Calculated properties

We ran r²SCAN+rVV10 on the etch step *GaCl + HCl(g) → *GaCl-Cl + H (on 1 P), where Cl is shared with Ga (HCl splitting its H-Cl bond; once the site has reacted with 1 HCl) on clean GaP(110) (cell area 1.25 nm²) (remark: the saddle covers only a later part of the step) and found that its q_TS(Ga) of the reacting atom (Bader) is 1.25 e, its q_TS(P) of the reacting atom (Bader) is -0.08 e, its q_TS(Cl) of the reacting atom (Bader) is -0.65 e and its q_TS(H) of the reacting atom (Bader) is -0.47 e.

When the ligand transfer F* + Hacac → acac* + HF, which hands acac to the added Ga atom (originally bonded to 6 F) on GaF₃(01-12) with one added GaF₃ unit (cell area 2.01 nm²) is calculated with r²SCAN+rVV10, the q_TS(Ga) of the reacting atom (Bader) is 2.16 e, the q_TS(F) of the reacting atom (Bader) is -0.72 e and the q_TS(H) of the reacting atom (Bader) is 0.68 e.

We ran r²SCAN+rVV10 on the reaction CH3* + H* → CH4(g) (recombinative desorption) at two bonded surface atoms (Ga-CH3 and N-H) on GaN(10-10), otherwise clean, with a single Sc in the closest top site of the same kind not bonded to the site (surface supercell of 1.32 nm²) and found that its Bader atomic charge Q(Ga) of the reacting atom in the transition-state structure is 1.64 e, its Bader atomic charge Q(N) of the reacting atom in the transition-state structure is -1.62 e, its Bader atomic charge Q(H) of the reacting atom in the transition-state structure is 0.35 e and its Bader atomic charge Q(C) of the reacting atom in the transition-state structure is -0.44 e.

When the etch step *AsH + HF(g) → F (on 1 Ga) + *AsH-H (HF splitting its H-F bond; once the site has reacted with 1 HF) on clean GaAs(110) surface (in-plane cell area of 1.35 nm²) is calculated with r²SCAN+rVV10 (remark: charges from the smooth valence density), the atoms-in-molecules charge on the reacting gallium atom in the transition structure is 0.95 e, the atoms-in-molecules charge on the reacting arsenic atom in the transition structure is -0.23 e, the atoms-in-molecules charge on the reacting fluorine atom in the transition structure is -0.70 e and the atoms-in-molecules charge on the reacting hydrogen atom in the transition structure is 0.27 e.